| formula | symmetry | system | theory | remark | γ$_{surf}$ [J m⁻²] |
|---|---|---|---|---|---|
| tetragonal Na$_2$ZnSiSe$_4$(1 0 0) | I-4 | film thickness 6.7 Å | r2SCAN meta-GGA | doubtful: it includes the strain energy of another functional's geometry | 0.3 |